Computed values

Task: estimate the PBE result for As3Ga4In4P5 (Cm) (-0.8% uniaxial strain parallel to [010]) (remark: doubtful: the gap is so narrow that the bands may be inverted).
Answer: CBM effective mass 0.03 m_e